DFT results

A vacancy–vacancy defect pair (V_O–V_Ga) in indium gallium zinc oxide (P2/m) (cation-ordered model, O sublattice site surrounded by 2 Ga + 2 Zn at 2.03 Å on average, spin moment 1 μB at charge +2 and 2 μB at charge +1, higher-energy local minimum at charge +1) was studied in DD-r2SCAN (remark: one charge is never the lowest (negative U); from an extrapolated curve; such values missed their lab check), where its relaxation energy (charge +1, from the geometry of charge +2) equals 1.12 eV and its Huang Rhys factor (charge +1, from the geometry of charge +2) equals 48.